Computed values

| crystal | space group | system | functional | remark | result |
|---|---|---|---|---|---|
| LiHg2AlSe4 | I-4 | neutral Hg-on-Li antisite, 40-atom cell, from the pure elements | optB88-vdW | doubtful: it includes the strain energy of another functional's geometry | energy of formation 3.03 eV |
| FeLa2O4 | I4/mmm, no. 139 | - | PET-OMat-S (machine-learned potential) | - | compression modulus 116 GPa |
| Zn2AuMg | I4/mmm, no. 139 | (100) surface plane, 10.1 Å thick film | r2SCAN+SOC | - | E_surf 1.10 J/m^2 |
| AuNb8 | I4/mmm, no. 139 | (100) surface plane, 19.3 Å thick film | DFT (PBEsol) | - | E_surf 3.04 J/m^2 |
| AlGaPd2Mg4 | P-6m2, no. 187 | - | HSE03 | doubtful | electronic density of states near the Fermi level (within about 0.4 eV) 0.249 states/eV per atom |
| EuPt2Si2 | Fmmm | - | DFT (PBEsol) | - | cell length a 5.596 Å; lattice parameter b 6.220 Å; length of lattice vector c 9.962 Å |
| SnNiCuAg | R-3m, no. 166 | (10-10) surface plane, 5.0 Å thick film | hybrid DFT (HSE06) | - | electron work function 4.39 eV |
| W8Ti | I4/mmm, no. 139 | - | DFT (PBEsol) | - | electronic density of states near the Fermi level (within about 0.2 eV) 0.354 states/eV per atom |